Calculated properties

[PBE0-D3(BJ)//ωB97X-D3(BJ)] NbCl4⁻ + t-Bu channel of dissociative electron attachment to gas-phase Nb(tBu)Cl4 (remark: not checked against measurements): thermodynamic energy threshold E_thr at 0 K = -1.45 eV
[CCSD(T)//ωB97X-D3(BJ)] gas-phase ion-pair formation e⁻ + As(SMe)3 → As(SMe)2⁺ + SMe⁻ + e⁻ (remark: not checked against measurements): thermodynamic energy threshold E_thr at 0 K = 7.46 eV
[CCSD(T)//ωB97X-D3(BJ)] gas-phase dipolar dissociation e⁻ + Y(iPr)Cl2 → YCl2⁻ + iPr⁺ + e⁻ (remark: not checked against measurements): thermodynamic energy threshold E_thr at 0 K = 8.43 eV
[r²SCAN-D4//ωB97X-D3(BJ)] gas-phase dissociative electron attachment e⁻ + MgCp(CF3) → MgCp⁻ + CF3 (remark: not checked against measurements): thermodynamic energy threshold E_thr at 0 K = 1.95 eV